DFT-PBEsol gives a (1 1 0) slab of InAg2Mg in Fm-3m (7.0 Å thin film) a surface energy per unit area of 0.83 J m⁻².
DFT-PBEsol gives a (11-20) slab of MoW3C4 in P-6m2 (5.8 Å thin film) a surface energy per unit area of 4.06 J m⁻².
DFT-r2SCAN gives a (1 1 0) slab of Al2FeSc in P4/mmm (4.1 Å thin film) a surface energy per unit area of 1.47 J m⁻².
DFT (LDA) predicts that a (1 1 0) slab of Ge3Se4 in C2/m (14.3 Å thin film) has a DOS within ~0.2 eV of EF of 0.260 states/eV per atom.
DFT-HSE06 predicts that Si substituting for As in La2Pd2PAsO2 in P4mm (1 in 4) has a DOS within ~0.4 eV of EF of 0.277 states/eV per atom.
AM05 gives In8PdCa2 in P4/mmm (remark: doubtful: it includes the strain energy of another functional's geometry) a formation energy per atom of -0.38 eV/atom.
optPBE-vdW predicts that Ga substituting for Sn in Pb4SnSeTe4 in R-3m (1 in 4) (remark: doubtful: it includes the strain energy of another functional's geometry) has a ΔE_sub of 0.55 eV.
DFT-r2SCAN gives a neutral Cu vacancy in Hf5Rh4Cu in P4/mmm (40-atom cell) an average outward relaxation of the first-neighbor shell around the defect of -0.037 Å and a displacement d_max of the most displaced host atom of 0.082 Å.
TM predicts that Zr substituting for Ti in Ti2Mo2Ru in I4/mmm (1 in 10) has a DOS within ~0.4 eV of EF of 0.553 states/eV per atom.
HISS predicts that a (0 1 0) slab of Zn2SrCs2S4 in C2/m (8.1 Å thin film) has a calculated minimum direct band gap of 2.900 eV.
HSE03 gives the (010) surface of La3FeC3 in Cmcm (10.6 Å film) (remark: doubtful) an E_vac − EF of 2.30 eV.
DFT-r2SCAN gives the neutral O self-interstitial (O_i) in Ti3HfO8 in C222 (36-atom supercell, referenced to the pure elements) a formation enthalpy of 1.24 eV.
MACE-MPA-0 (machine-learned potential) predicts that AlInSc4 in P-6m2 has a formation energy per atom of -0.36 eV/atom.
DFT-PBEsol gives Sr substituting for K (10-fold site) in K3PdH5 in P4/mbm (1 in 12) a ΔE_sub of -0.04 eV.
DFT (LDA) predicts that a (3 1 1) slab of thorium disulphide in Fm-3m (11.9 Å thin film) has a calculated bandgap of 2.06 eV.
DFT-PBEsol predicts that Sr substituting for Y in YPt3Ga3 in R-3 (1 in 4) has a DOS within ~0.4 eV of EF of 0.255 states/eV per atom.
DFT-PBEsol gives Ag substituting for Zn (Ag_Zn) (site 2 of 2) in Zn4MgO5 in Immm (on 1 of 20 sublattice sites) a calculated energy of the lowest unoccupied state relative to the highest occupied state of 0.174 eV.
SCAN+rVV10 gives a (100) film of TaWMo (about 13 Å thick) an E_vac − EF of 4.29 eV.
DFT-HSE06 predicts that Cu4MgCaSi2Se6Te2 in Cm has a hole effective mass (harmonic mean over directions) of 0.606 mₑ and a MgCu2SiSe3Te–CaCu2SiSe3Te mixing energy (Cm endmembers as reference) of 13.75 meV per atom.
optB88-vdW predicts that a (1 1 0) slab of Ga5CuTi4 in P4/m (13.1 Å thin film) has an E_vac − EF of 3.69 eV.
PET-MAD-S 1.6+D3(BJ) (machine-learned potential) predicts that a two-dimensional structure of dithallium oxide in R-3m (layer number N = 1) has a cleavage energy Ecl of 0.34 J m⁻².
r²SCAN+rVV10 predicts that a neutral Cu-on-Pd antisite (next to 3 Cu, 5 In and 3 Ni) in PdNiCuIn2 in P3m1 (30-atom cell, from the pure elements) has a formation enthalpy of 0.74 eV.
DFT-r2SCAN gives W substituting for Zr (W_Zr) in zirconium monosulfide in P4/nmm (12.5% W-doped) a length of lattice vector a of 3.557 Å, a c of 5.813 Å, a mean dopant–neighbour distance over the 6 closest atoms of 2.638 Å and a change in cell volume per atom of 2.066 %.
r²SCAN-L predicts that Y substituting for Hf (Y_Hf) in Ru3Zr2Hf in P4/mmm (on 1 of 4 sublattice sites) (remark: doubtful: it includes the strain energy of another functional's geometry) has a ΔE_sub of 0.92 eV.
DFT-PBEsol gives a (1 0 0) slab of Si2GeSn in Fmm2 (12.1 Å film with H-terminated surfaces) a conduction band minimum below the vacuum level of 3.94 eV.
PET-OMat-S (machine-learned potential) gives Zn3Hg3SeS3Te2 in Cm a bulk modulus B of 47 GPa.
DFT-r2SCAN predicts that the (110) surface of Sc8C2O in C2/m (16.8 Å film) has an E_vac − EF of 3.03 eV.
DFT-PBEsol predicts that a neutral C-on-N antisite defect (C_N) in HgRb2C4N4 in I41/amd (44-atom supercell, referenced to the pure elements) has a formation enthalpy of 5.16 eV.
PET-OMat-S (machine-learned potential) predicts that In substituting for Ge (site 1 of 4) in Ni6PtGe4 in P3m1 (1 in 12) has a ΔE_sub of 0.31 eV.
DFT-r2SCAN gives N substituting for Se (N_Se) (site 3 of 4) in 6R-tantalum(IV) selenide (on 1 of 16 sublattice sites) a DOS within ~0.4 eV of EF of 0.522 states/eV per atom.
r²SCAN+SOC predicts that Cd substituting for Al (Cd_Al) (12-fold site) in Al5RhY in P4/mmm (2.5% Cd-doped) (remark: doubtful: the k-mesh, or the interpolation on it, may be too coarse) has a DOS within ~0.4 eV of EF of 0.242 states/eV per atom.
rVV10 gives Cl substituting for Se (Cl_Se) (next to 1 Pt and 2 Sn) in PtSn2VSe8 in P2/m (on 1 of 16 sublattice sites) a DOS within ~0.4 eV of EF of 0.410 states/eV per atom, an electron spin polarization in an energy window around EF of 45.94 %, a net spin magnetisation per cell of 3.341 μB and a largest atomic spin magnetic moment of 1.558 μB.